Calculated properties

At the r²SCAN with HSE06 band edges level, aluminum incorporated on the magnesium sublattice (AlMg) in MgTeO4 [P2/c, #13] (in equilibrium with the competing phases the host would decompose into) (remark: further charges may be stable) shows a formation energy with the Fermi level at midgap of 0.28 eV.

According to r²SCAN with HSE06 band edges, cobalt incorporated on the tin sublattice (CoSn) in rutile tin(IV) oxide (at the chemical potential limit most favorable to the defect) (remark: further charges may be stable) has a formation energy with the Fermi level at midgap of 1.84 eV.